* clean (0001) facet of Ru, reaction [C4H9S]* + Ru(dmpd)2 → dmpd* + [C4H9S]Ru(dmpd) (Ru(dmpd)2 = bis(2,4-dimethylpentadienyl)ruthenium) at a full inhibitor layer of butanethiol (bound by BuSH → C4H9S* + ½ H2; 5.7 per nm²), less one molecule per cell,, 1.57 nm² slab cell, gas phase at 10 Pa: transition-state theory on rev-vdW-DF2//r2SCAN+rVV10 (remark: not checked against measurements; from a constrained structure, not a true saddle; with estimated vibrations) log10 of the rate constant of the reaction from the adsorbed state in s⁻¹ (250 °C) -48.4
* methylated amorphous SiO2 (a model of SiOCH), with 2.8 Si-CH3 and 1.4 OH per nm², reaction [CH3O3S]* + Ru(EtCp)2 → EtCp* + [CH3O3S]Ru(EtCp) (Ru(EtCp)2 = bis(ethylcyclopentadienyl)ruthenium) at a full inhibitor layer of methanesulfonic acid (bound by MeSO3H + OH* → CH3SO3* + H2O; 0.7 per nm²), 1.45 nm² cell, gas at 10 Pa: transition-state theory on optB88-vdW//r2SCAN+rVV10 (remark: not checked against measurements; a higher saddle may lie on the way; from a constrained structure, not a true saddle; one patch of a glass that a learned potential made; the slab may have a lower form; with estimated vibrations) log10 of the rate constant of the reaction from the adsorbed state in s⁻¹ (250 °C) -23.7
* a-Al2O3 with a surface OH coverage of 7.2 per nm², reaction MoCl5 → MoCl4* + Cl* at a full inhibitor layer of butylsilane (bound by SiH3(nBu) + H* → SiC4H11* + H2; 2.7 per nm²), 1.11 nm² slab cell, gas phase at 10 Pa: transition-state theory on rev-vdW-DF2//r2SCAN+rVV10 (remark: not checked against measurements; an unconfirmed saddle; one patch of a glass that a learned potential made; the slab has a lower form; with estimated vibrations) log10 of the rate constant of the reaction from the adsorbed state in s⁻¹ (400 °C) 5.1
* a-Si3N4 with an areal density of 4.3 per nm² for NH2 and 4.3 per nm² for NH, reaction Mo(CO)6 → Mo(CO)5* + CO at a full inhibitor layer of CF3COOH (bound by CF3COOH + NH2* → C2O2F3* + NH3; 3.4 per nm²), less one molecule per cell,, 1.16 nm² slab cell, gas phase at 10 Pa: transition-state theory on rev-vdW-DF2//r2SCAN+rVV10 (remark: not checked against measurements; its edge-sharing tetrahedra may be unusually reactive; one patch of a glass that a learned potential made; the slab has a lower form; with estimated vibrations) log10 of the rate constant of the reaction from the adsorbed state in s⁻¹ (250 °C) -2.6
* bare W(110), reaction MoO2Cl2 → MoO2Cl* + Cl* at a full inhibitor layer of pyridine (bound by pyridine → C5H4N* + ½ H2; 4.7 per nm²), 1.48 nm² cell, gas at 10 Pa: transition-state theory on rev-vdW-DF2//r2SCAN+rVV10 (remark: not checked against measurements; from a constrained structure, not a true saddle; the adsorbed precursor is ionized, so this holds only at about one per cell; the inhibitors move aside, over an unknown barrier; the top may be a constrained point on the way into the layer; with estimated vibrations) log10 of the rate constant of the reaction from the adsorbed state in s⁻¹ (400 °C) 3.0
* pristine (100) surface of TiN, reaction toluidine → C7H8N* + H* (by C-H scission, with the H going to the surface's N; toluidine = p-toluidine), 1.16 nm² slab cell, gas phase at 10 Pa: transition-state theory on rev-vdW-DF2//r2SCAN+rVV10 (remark: this method missed its lab check on sticking probabilities; with estimated vibrations) log10 of the rate constant of the reaction from the adsorbed state in s⁻¹ (250 °C) 2.0
* a-HfO2 with a surface OH coverage of 6.7 per nm², reaction O-H* + HfI4 → O-HfI3* + HI at a full inhibitor layer of ethanol (bound by EtOH + OH* → C2H5O* + H2O; 5.9 per nm²), less one molecule per cell,, 1.19 nm² slab cell, gas phase at 10 Pa: transition-state theory on HSE06-D3(BJ)//r2SCAN+rVV10 (remark: not checked against measurements; a lower path may exist; an unconfirmed saddle; one patch of a glass that a learned potential made; with estimated vibrations) log10 of the rate constant of the reaction from the adsorbed state in s⁻¹ (250 °C) 0.2
* amorphous MoO3 with 4.1 OH per nm² (a model of molybdenum's native oxide), reaction O-H* + HfCl4 → O-HfCl3* + HCl at a full inhibitor layer of 3-hexyne (bound by hexyne + H* → C6H11*; 2.7 per nm²), 1.46 nm² cell, gas at 10 Pa: transition-state theory on rev-vdW-DF2//r2SCAN+rVV10 (remark: not checked against measurements; from a constrained structure, not a true saddle; one patch of a glass that a learned potential made; the products lie above the transition state; with estimated vibrations) log10 of the rate constant of the reaction from the adsorbed state in s⁻¹ (250 °C) 5.3
* a-Ta2O5 with a surface OH coverage of 4.7 per nm², reaction O-[C4H12NSi]* + Hf(NMe2)4 → O-Hf(NMe2)3* + [C4H12NSi]NMe2 (Hf(NMe2)4 = tetrakis(dimethylamido)hafnium) at a full inhibitor layer of bis(dimethylamino)dimethylsilane (bound by SiMe2(NMe2)2 + H* → SiC4H12N* + C2H7N; 3.1 per nm²), less one molecule per cell,, 1.27 nm² slab cell, gas phase at 10 Pa: transition-state theory on ωB97M-V//r2SCAN+rVV10 (remark: not checked against measurements; from a constrained structure, not a true saddle; one patch of a glass that a learned potential made; other bonds change too; the slab has a lower form; the true top may be higher; with estimated vibrations) log10 of the rate constant of the reaction from the adsorbed state in s⁻¹ (250 °C) -5.6
* a-InGaZnO4 with a surface OH coverage of 6.9 per nm², reaction O-[C3H9Si]* + MoO2Cl2 → O-MoO2Cl* + [C3H9Si]Cl at a full inhibitor layer of (dimethylamino)trimethylsilane (bound by SiMe3(NMe2) + H* → SiC3H9* + C2H7N; 3.4 per nm²), less one molecule per cell,, 1.16 nm² slab cell, gas phase at 10 Pa: transition-state theory on rev-vdW-DF2//r2SCAN+rVV10 (remark: not checked against measurements; an unconfirmed saddle; one patch of a glass that a learned potential made; other bonds change too; the slab has a lower form; with estimated vibrations) log10 of the rate constant of the reaction from the adsorbed state in s⁻¹ (400 °C) -0.6
* clean (111) facet of Cu, reaction MeSO3H → CH3O3S* + H* (by C-H scission; MeSO3H = methanesulfonic acid), 0.88 nm² slab cell, gas phase at 10 Pa: transition-state theory on optB88-vdW//r2SCAN+rVV10 (remark: r2SCAN+rVV10 missed its lab check on sticking probabilities; with estimated vibrations) log10 of the rate constant of the reaction from the adsorbed state in s⁻¹ (250 °C) -1.4
* Cl-terminated Si(100)-(2×1), one Cl per surface dimer atom, reaction Si2H6 → SiH2(SiH3)* + H* (opening one of the surface's Si-Si bonds), 1.18 nm² slab cell, gas phase at 10 Pa: transition-state theory on HSE06-D3(BJ)//r2SCAN+rVV10 (remark: r2SCAN+rVV10 missed its lab check on sticking probabilities; a higher saddle may lie on the way; a lower, reacted state exists; with estimated vibrations) log10 of the rate constant of the reaction from the adsorbed state in s⁻¹ (250 °C) -8.8
* clean (110) facet of Mo, reaction Hf(NMe2)4 → Hf(NMe2)3* + NMe2* (Hf(NMe2)4 = tetrakis(dimethylamido)hafnium) at a full inhibitor layer of pyridine (bound by pyridine → C5H4N* + ½ H2; 4.6 per nm²), 1.54 nm² slab cell, gas phase at 10 Pa: transition-state theory on rev-vdW-DF2//r2SCAN+rVV10 (remark: not checked against measurements; a higher saddle may lie on the way; with estimated vibrations) log10 of the rate constant of the reaction from the adsorbed state in s⁻¹ (250 °C) -27.2
* clean (0001) facet of Co, reaction Ru(tmm)(CO)3 → Ru(tmm)(CO)2* + CO* (Ru(tmm)(CO)3 = tricarbonyl(trimethylenemethane)ruthenium) at a full inhibitor layer of aniline (bound by aniline → C6H6N* + ½ H2; 2.0 per nm²), 1.47 nm² slab cell, gas phase at 10 Pa: transition-state theory on rev-vdW-DF2//r2SCAN+rVV10 (remark: not checked against measurements; from a constrained structure, not a true saddle; the inhibitors move aside, over an unknown barrier; the top may be a constrained point on the way into the layer; with estimated vibrations) log10 of the rate constant of the reaction from the adsorbed state in s⁻¹ (250 °C) 6.2